First-principles data

SOGGA run on Sn2Si7C in R3m (remark: doubtful: it includes the strain energy of another functional's geometry) finished: E_f = 0.23 eV per atom
DFT (r2SCAN) run on HfTaVC2 in R3m finished: cell parameter a = 3.130 angstrom, unit-cell parameter c = 22.08 angstrom